Simulation summary

Crystal, Method, Remark, Result
the gas-phase oxidative addition CuCl + SiH2Cl2 → Cu(SiH2Cl)Cl2, ωB97X-D3(BJ), "a species has a lower, rearranged form; an atom bridges the metal and another atom in the product; the path may end in a higher isomer of the product; a species is a high-lying triplet, not what would really form", interatomic distance of the former Si–Cl bond in the product 4.32 Å; residual Si···Cl Mayer bond order in the product after cleavage of that bond 0.00; Mayer bond order (MBO) of the newly formed Cu–Si bond in the product 0.30
"SiCl(CH3)3 + CH3 → Si(CH3)3 + CH3Cl (abstraction, gas phase)", ωB97X-D3(BJ), -, r(Si–Cl) of the reacting bond in the first reactant 2.08 Å; Mayer bond order of the reacting Si-Cl bond in the first reactant 1.09; Hirshfeld charge of Si in the first reactant 0.39 e